Simulation summary

| formula | symmetry | system | functional | remark | result | experiment |
|---|---|---|---|---|---|---|
| NaCu3O2 | Ibam | - | r2SCAN | - | net magnetization 0.0 μ_B/atom | - |
| ZnGe2Se | R3m | - | HSE06 | - | calculated minimum direct energy gap 1.45 eV | - |
| GaSiSe | R-3m | - | QSGW with the vertex | - | fundamental gap from vertex-corrected quasiparticle self-consistent GW 2.06 eV; lowest direct QP bandgap (QSGW incl. vertex correction) 2.06 eV | - |
| Na5Ba2Te2 | P4/nmm | wavelength: 800, thickness: 10 | r2SCAN | - | absolute reflectance anisotropy between polarizations at 800 nm 12 points | - |
| pyrite-type nickel(II) fluoride | - | - | r2SCAN+U | - | formation energy per atom -2.3 eV atom⁻¹ | NiF2 (P42/mnm): formation enthalpy = -667 kJ/mol (298 K) |
| CaV4O11 | Cmcm | - | r2SCAN | - | D_calc 3.00 g cm⁻³; decomposition energy (negative if stable) 19 meV/atom; E_coh 5.90 eV atom⁻¹ | - |
| phenakite (beryllium silicate) | - | temperature: 300 | Boltzmann equation in PBEsol | - | directionally averaged lattice thermal conductivity κl at 300 K from the phonon BTE with PBEsol force constants 54.04 W/mK; smallest principal value of the PBEsol BTE lattice thermal conductivity tensor at 300 K 45.20 W/mK; ratio of highest to lowest directional lattice thermal conductivity at 300 K from the Boltzmann transport equation with PBEsol 1.59; average fractional linewidth Γ/ω at T = 300 K from the phonon BTE with PBEsol force constants 0.34 %; interband tunnelling share of κ_lat at 300 K (Boltzmann equation, PBEsol functional) 1.59 % | - |
| LaGa2AlN4 | P3_121 | - | r2SCAN | - | V/N 13 A^3/atom | - |
| CaScB3O7 | Cmm2 | - | r2SCAN | without LO-TO splitting | highest-frequency Γ mode without LO–TO splitting 1164 cm^-1 | - |
| Ti4Ge2N7 | R-3m | - | r2SCAN | - | absolute reflectance anisotropy between polarizations at 555 nm 0 points | - |
| KNaMo2O4 | R-3m | - | r2SCAN+U | - | bulk modulus 107 GPa | - |
| MnCu5AgBe3 | P4mm | - | r2SCAN | - | calculated band gap 0.0 eV | - |
| Ba6PtGeBi | P-6 | - | r2SCAN | - | V/N 39 A^3/atom | - |
| As2Cl5 | P-1 | - | rev-vdW-DF2 | - | V/N 31 A^3/atom | - |
| HfZr3O8 | P1 | - | a fit to the RPA's screening (on r2SCAN's bands) | - | screening parameter μ 1.49 Å⁻¹ | - |
| ScIn4S7 | C2/m | - | r2SCAN+rVV10 | - | bulk modulus 53 GPa | - |